Calculated properties

## TaNbAsP in Imm2, -1.2% biaxial strain in the (010) plane
PBEsol results
longest P–neighbour distance in the first coordination sphere: 2.541 Å
out-of-plane strain ε<sub>⊥</sub> for the (010) orientation: 1.141 %

## ScBi2GaO6 in R3
PBE results
electron effective mass m*: 0.62 m₀